{"compound": "CH2CHCH2 adlayer on the Co/Si-terminated CoSi2(110) surface", "system": "lateral cell area: 1.21 nm²", "method": "RPBE//rev-vdW-DF2", "remark": "not checked against measurements; lies above a mixture of thinner and denser layers in rev-vdW-DF2", "average formation energy per adsorbate at a coverage of 4.1 nm⁻², relative to gas-phase CH4 and H2 [eV]": 3.76, "average formation energy per adsorbate at a coverage of 5.8 nm⁻², relative to gas-phase CH4 and H2 [eV]": 4.09}
{"compound": "reaction Ti(CH3CH(CH3)O)3(NH)* → Ti(CH3CH(CH3)O)3N* + H* on N/Ti-terminated TiN(100)", "method": "harmonic transition-state theory on rev-vdW-DF2", "remark": "this method missed its lab check on barriers", "decadic logarithm of the forward rate coefficient in s⁻¹ at 200 °C": -1.7, "decadic logarithm of the forward rate coefficient in s⁻¹ at 300 °C": 0.8, "decadic logarithm of the forward rate coefficient in s⁻¹ at 400 °C": 2.6, "base-10 logarithm of the per-site reverse rate constant in s⁻¹ at 300 °C and unit coverages": 8.4}
{"compound": "the reaction dmbd* → CH3C(CH2)C(CH2)CH2* + H* on Ru/Si-terminated CsCl-type RuSi(110)", "system": "dmbd: 2,3-dimethylbutadiene", "method": "optB88-vdW//rev-vdW-DF2", "remark": "the same calculation in rev-vdW-DF2 missed its lab check", "transition-state energy relative to the adsorbed reactant [eV]": 0.88, "apparent activation barrier, referenced to the gas-phase reactant [eV]": -0.54}
{"compound": "a-Al2O3 with an OH site density of 7.2 sites/nm²", "system": "reaction MoCl5 → MoCl4* + Cl* at a full inhibitor layer of ethanethiol (bound by EtSH + OH* → C2H5S* + H2O; 4.5 per nm²), slab cell with a surface area of 1.11 nm²", "method": "HSE06-D3(BJ)//r2SCAN+rVV10", "remark": "not checked against measurements; a surface atom is drawn up, over an unknown barrier; one patch of a glass that a learned potential made; the slab has a lower form", "ΔE_r for forming the adsorbed products from the non-interacting reactants [eV]": -0.62}
{"compound": "diamond cubic silicon", "system": "single vacancy neighboring a tellurium substitutional, charge -1, spin 1/2, about Cs symmetry, nucleus: Si with 3 Si at 2.35 to 2.36 Å and 1 Te at 2.62 Å, 4.52 Å from the atom with the most spin, mean of 2 alike", "method": "HSE", "remark": "the isotropic part lacks core polarization", "²⁹Si A-tensor principal component of least magnitude [MHz]": -5.74, "²⁹Si A-tensor principal component of second-largest magnitude [MHz]": -5.91, "²⁹Si HF tensor principal value A_ii (largest in magnitude) [MHz]": -15.4}
{"compound": "clean Mo(110) surface versus an a-SiO2 surface with 4.1 OH groups per nm²", "system": "initial uptake of triethylaluminium after the inhibitor aniline (100 Pa; a layer with a one-molecule gap in each cell wherever it stays), p_precursor = 10 Pa", "method": "transition-state theory on rev-vdW-DF2//r2SCAN+rVV10 (no better than guessing on published processes)", "remark": "this method missed its lab check on sticking probabilities; first steps on ideal surfaces, not a film's selectivity; one patch of a glass that a learned potential made; the slab has a lower form; this approach missed its lab check on selectivity; uptake on Mo(110) may be too high", "log10 of the relative uptake rate on Mo(110) versus SiO2 at 150 °C": 0.0}
{"compound": "β-silicon nitride", "space_group": "P6_3/m", "system": "arsenic substituting for nitrogen, charge -3, spin 1/2, on the N site with 3 Si at a mean 1.74 Å, about C1 symmetry, nucleus: N with 3 Si at 1.70 to 1.82 Å, 4.11 Å from the atom with the most spin", "method": "PBEsol on HSE06 geometries", "remark": "this charge is never the stable one", "¹⁴N Fermi contact hyperfine constant [MHz]": 15.1, "dipolar hyperfine coupling T of ¹⁴N (A∥ = A_iso + 2T) [MHz]": 1.99, "¹⁴N nuclear quadrupole coupling constant [MHz]": -2.06, "N↑ − N↓ in the atom's Voronoi cell [electrons]": 0.048}
{"compound": "wurtzite gallium nitride", "space_group": "P6_3mc", "system": "ruthenium substituting for gallium", "method": "DD-RSH-CAM", "remark": "less sure for a partly filled d or f shell; a lower state may be missing; a charge may not be stable", "charge-state transition level (+/0) referenced to the VBM [eV]": 2.77, "charge-state transition level (+/0) under the CBM [eV]": 0.87, "charge-state transition level (0/-) referenced to the VBM [eV]": 3.01, "charge-state transition level (0/-) under the CBM [eV]": 0.63}
{"compound": "amorphous oxide of In and Zn in the atomic ratio 1:1", "system": "O atom (bonded to 3 In and 1 Zn at 2.09 to 2.34 Å), quenched sample no. 4, free of defects", "method": "LAK on r2SCAN geometries", "remark": "such values missed their lab check; a learned potential made the glass", "¹⁷O quadrupole coupling constant (C_Q) [MHz]": 3.17}
{"compound": "thermal ALD of Al3Ti on Al-terminated Al3Ti(110) from Ti(CH3)2Cp2, then AlH(CH3)2", "system": "doses: 10 Pa for 2 s then 100 Pa for 10 s, with 5 s purges", "method": "a mean-field microkinetic model on optB88-vdW//rev-vdW-DF2 (worse than guessing on published processes)", "remark": "this model missed its lab check; the model has no sink for the precursor's carbon, so any that stays limits growth; the cycles deposit an excess of the co-reactant's metal, with solid Al4C3 favoured; the co-reactant alone keeps depositing its own metal", "net per-cycle Al growth at 100 °C [atoms/nm²]": 74, "net per-cycle Ti growth at 100 °C [atoms/nm²]": 0.00, "net per-cycle Al growth at 200 °C [atoms/nm²]": 19000, "net per-cycle Ti growth at 200 °C [atoms/nm²]": 0.00}
{"compound": "individual Ni atom on free-standing graphene with a pore-6 defect (six atoms of one ring removed) and 6 O substitutionals on the rim sites", "system": "at its energetically most favourable site", "method": "r2SCAN+rVV10", "distance from the sheet's mid-plane [angstrom]": 0.33, "Ni Bader charge [e]": 0.78, "Hirshfeld atomic spin moment, Ni [μB]": 0.00, "spin moment of the whole cell (N↑ − N↓) [μB]": 0, "shortest Ni-O distance [angstrom]": 1.72, "shortest Ni-C distance [angstrom]": 1.79}
{"compound": "gas-phase dissociation In(allyl)Me → In(allyl) + CH3", "method": "B2GP-PLYP-D3(BJ)//ωB97X-D3(BJ)", "remark": "not checked against measurements; a structure keeps a stray imaginary mode", "BDE at 0 K [eV]": 0.71}